Simulation summary

Crystal  Symmetry  System  Method  Remark  Result
indium arsenide (InAs)  F4̄3m  under equibiaxial tensile strain in the (100) plane, relaxed along the normal  RPBE  -  average biaxial true stress at 22% equibiaxial strain -2.34 GPa
V_O near the Al₂O₃/GaAs(001) interface (As-terminated GaAs)  -  depth 2.2 Å into a-Al₂O₃ above interface 1, the upper GaAs(001) face with As termination, bonded to 4 Al  HSE  one site in one model; a metastable level; includes a wider rearrangement of the stack; not converged with the cell's size; this method missed its lab check  (+1/0) charge transition level above the VBM of GaAs 0.24 eV; CTL (+1/0) depth below the GaAs CBM 1.01 eV; +1/0 trap level above the valence band edge of amorphous Al₂O₃ 4.19 eV; energy from the +1/0 transition level up to the amorphous Al₂O₃ CBM 1.24 eV
diamond-cubic Ge  -  Sb_Ge–P_Ge complex, total magnetization (μB): 0 for q = +2, 1 for q = +1  HSE  one charge is never the lowest (negative U); the pair isn't bound at some charges; from an extrapolated curve; such values missed their lab check  ΔE_rel at q = +1, initial geometry q = +2 0.16 eV; mean number of phonons emitted (Huang–Rhys factor) on relaxing in charge state +1 from the charge +2 geometry 11
N₂H₄ on C₆H₆-precovered Mo(110) (1.7 C₆H₆/nm²)  -  simulation cell of 1.75 nm² in the surface plane  RPBE//rev-vdW-DF2  the same calculation in rev-vdW-DF2 missed its lab check on clean surfaces; the clean surface's cell may differ in width  ΔE_ads relative to the clean surface (positive = weaker adsorption) 0.50 eV
tungsten sulfide (WS₂)  -  W primary knock-on atom (PKA), 2H polytype, 6-fold S-coordinated, 150-atom supercell at 0 K, r2SCAN+rVV10 lattice constants, recoil ~3° off a bond axis, pointing towards that neighbour, 3° from the nearest bond direction, 130° from the c axis, impact parameter 0.1 Å to the S atom 2.4 Å ahead, single trajectory at a 27.1 eV recoil  HSE06 on r²SCAN geometries  not checked against measurements  stored defect energy after relaxation 15.25 eV
aqueous-phase F⁻ plus NH₄⁺ step cleaving the Ge-Ge bond of Ge(OH)₃-GeH₃ (cluster representation of germanium)  -  reactants plus 3 explicit H2O, preformed etchant complex conc. 1 M, associative mechanism  PBE0-D3(BJ)/SMD//B3LYP-D4  this method missed its lab check  free energy of the pre-reaction complex with respect to the isolated reactants at 25 °C 19.0 kJ mol⁻¹; ΔG‡(TS1) vs. separated reactants (Ge–F formation, 25 °C) 35.2 kJ mol⁻¹; Gibbs energy change from the separated reactants to the first intermediate (adduct) at 25 °C 31.7 kJ mol⁻¹; ΔG(TS2, Ge–Ge cleavage) vs. separated reactants at 25 °C 127.4 kJ mol⁻¹; Gibbs free energy of the second intermediate (bond cleaved, new group on the central atom) relative to the separated reactants at 25 °C 119.7 kJ mol⁻¹; ΔG(TS3, H transfer) vs. separated reactants at 25 °C 125.7 kJ mol⁻¹
Si₂N₂O  Cmc2₁  O_N–Al_Si complex, charge -1, spin 1/2, about C1 symmetry, nucleus: Si with 1 O at 1.62 Å and 2 N at 1.74 to 1.75 Å, with the most spin  DD-PBE0 on HSE06 geometries  this charge is never the stable one  spin-up minus spin-down electron count in the atom's Voronoi cell 0.625 electrons
hydroxylated monoclinic HfO2(-111), with 2.3 terminal OH and 2.3 bridging OH per nm²  -  Cr atom (in C5CrO5; bonded to 5 C, and to O of the surface) of the adsorbed product of the step Cr(CO)6 → Cr(CO)5* + CO, coverage 0.76 per nm²  HSE06 ΔSCF on r²SCAN+rVV10 geometries  not checked against measurements; the product may have lower forms; less sure for a transition metal in a compound  XPS chemical shift of Cr 2p3/2 vs. Cr bonded to 6 C in Cr(CO)₆(g) -1.26 eV